Simulation summary

C11H16N3O8P in P-1 by r²SCAN+rVV10 -> effective hole mass along a direction tilted 4° from the normal to the b–c plane 11 mₑ, hole effective mass at 5° from the b axis 26 mₑ
C5H5NO3S in P21/c by r²SCAN+rVV10 -> hole eff. mass (a direction) 4.3 mₑ
V3Mg2O8 in C2/m by r²SCAN+U -> effective hole mass parallel to b 2.1 mₑ, effective mass of holes along c* 7.5 mₑ, hole eff. mass (a direction) 10 mₑ
Fr2Cu2HfSe4 in C222 by r²SCAN+rVV10 -> effective hole mass parallel to b 2.4 mₑ, hole eff. mass (a direction) 3.2 mₑ, hole mass parallel to the c-axis 5.7 mₑ
Re2K3OBr10 in I422 by r²SCAN+rVV10 -> hole mass parallel to the c-axis 7.0 mₑ
C48H26S2 in C2 by r²SCAN+rVV10 -> m* of holes at 2° from the a-axis 1.6 mₑ, effective hole mass parallel to b 1.8 mₑ
K2NaHoCl6 in P21/c by r²SCAN+rVV10 -> hole mass 16° off the c-axis 10 mₑ, effective hole mass parallel to b 24 mₑ, effective hole mass along a direction tilted 16° from the normal to the b–c plane 28 mₑ
zinc hydrogen sulfate in P2_1/c by DFT-r2SCAN -> effective hole mass parallel to b 2.6 mₑ, m* of holes at 15° from the a-axis 2.6 mₑ, hole effective mass at 15 degrees from the direction perpendicular to the ab plane 6.2 mₑ
Zn2AlAsO6 in C2/c by DFT-r2SCAN -> effective hole mass along a direction tilted 14° from the normal to the b–c plane 1.4 mₑ, effective hole mass parallel to b 6.8 mₑ, hole mass 14° off the c-axis 8.5 mₑ
Nb3Ra2CsO10 in P4/mmm by DFT-r2SCAN -> basal-plane hole effective mass 1.8 mₑ
GdCs3O3 in C2/m by r²SCAN+rVV10 -> m*_h (16° off [101]) 9.2 mₑ, effective hole mass parallel to b 11 mₑ, m*_h (19° off [10−1]) 13 mₑ
C6H14AgClN2O4 in P2_1/m by r²SCAN+rVV10 -> effective hole mass parallel to b 3.5 mₑ, m*_h (2° off [101]) 3.9 mₑ
BiLi6RbO6 in R-3m by DFT-r2SCAN -> basal-plane hole effective mass 1.8 mₑ, hole mass parallel to the c-axis 1.6 mₑ
V2Mn2BaO8 in I4_1/acd by r²SCAN+U -> basal-plane hole effective mass 13 mₑ, hole mass parallel to the c-axis 7.7 mₑ
BiSF in P3m1 by r²SCAN+rVV10 -> basal-plane hole effective mass 0.92 mₑ, hole mass parallel to the c-axis 1.2 mₑ
Mn3O4F2 in P1 by r²SCAN+U -> m*_h (23° off [101]) 1.9 mₑ, m*_h (7° off [10−1]) 8.3 mₑ, hole mass 7° off the (010) normal 15 mₑ
NaWO6P in P2_1/c by DFT-r2SCAN -> m* of holes at 6° from the a-axis 7.8 mₑ, effective hole mass parallel to b 12 mₑ, hole effective mass at 6 degrees from the direction perpendicular to the ab plane 39 mₑ
C20H24CdCl2N4O10 in P-1 by r²SCAN+rVV10 -> m* of holes at 7° from the a-axis 1.4 mₑ, m*_h (15° off [01−1]) 9.8 mₑ, m*_h (15° off [1−1−1]) 20 mₑ
thulium pentaphosphide in P2_1/m by DFT-r2SCAN -> m* of holes at 11° from the a-axis 0.57 mₑ, effective hole mass parallel to b 0.62 mₑ, hole effective mass at 11 degrees from the direction perpendicular to the ab plane 1.3 mₑ
Al2P4S13 in P-1 by r²SCAN+rVV10 -> m*_h (8° off [101]) 1.3 mₑ, hole mass 7° off the (010) normal 3.9 mₑ, m*_h (12° off [10−1]) 17 mₑ
SnCaSe2 in P4/nmm by r²SCAN+rVV10 -> basal-plane hole effective mass 0.070 mₑ, hole mass parallel to the c-axis 3.3 mₑ
BiGaPt2Ti2 in I-42d by DFT-r2SCAN -> basal-plane hole effective mass 1.6 mₑ, hole mass parallel to the c-axis 1.5 mₑ
Cs2SrCeO4 in P2/m by DFT-r2SCAN -> effective mass of holes in the [10−1] direction 0.70 mₑ, m*_h (7° off [101]) 8.8 mₑ, effective hole mass parallel to b 16 mₑ
magnesium tetraphosphide in P4_12_12 by DFT-r2SCAN -> basal-plane hole effective mass 2.2 mₑ, hole mass parallel to the c-axis 2.4 mₑ